Calculated properties

otherwise H-saturated diamond(001)-2×1 slab, reaction Cl* → Cl(g) (desorption of a radical) at a surface C atom, co-adsorbed H on an adjacent C, slab supercell with 1.01 nm² surface area per side / r2SCAN+rVV10 / d_C-Cl of the breaking bond, before rupture 1.82 angstrom